Compound & Case & Theory & ZPE correction to the activation barrier, relative to the adsorbed state [eV] & Zero-point energy correction to the transition-state energy relative to the separated reactants [eV] & ZPE(adsorbed state before reaction) − ZPE(separated reactants) [eV] & ΔZPE of reaction (separated reactants → product) [eV] \\
\hline
clean Si(001)-2×1, with its top two layers of Ge & reaction SiHCl3(g) → SiHCl2* + Cl* (dissociative adsorption; the two halves go to the two atoms of one dimer) at whichever two nearby dimer atoms give the lowest path (bare Ge and bare Ge), 2.36 nm² cell & r2SCAN+rVV10 & -0.02 & -0.01 & 0.01 & 0.01 \\